Simulation summary

ZrTaNb4N6 (C2/m, monoclinic), -1% biaxial strain in the (100) plane by DFT (PBEsol) => density of states N(E) averaged over approximately EF ± 0.4 eV 0.330 states/eV per atom, strain energy Es 3.428 meV/atom, half-trace of the in-plane stress tensor (compression negative) -4.869 GPa